Calculated properties

formula & symmetry & system & method & remark & smallest-magnitude principal value of the ¹⁷O hyperfine tensor [MHz] & ¹⁷O A-tensor eigenvalue of intermediate magnitude [MHz] & largest-magnitude principal value of the ¹⁷O hyperfine tensor [MHz] & A$_{iso}$^core(¹⁷O) [MHz] \\
\hline
quartz (SiO$_{2}$) & #154 & $\mathrm{V_{O}}$–$\mathrm{Ge_{Si}}$ pair, charge -1, spin 1/2, about C1 symmetry, nucleus: O with 2 Si at 1.60 to 1.65 Å, 3.67 Å from the atom with the most spin & HSE06 & a lower, rearranged state exists & -31.9 & -32.5 & -43.5 & 2.10 \\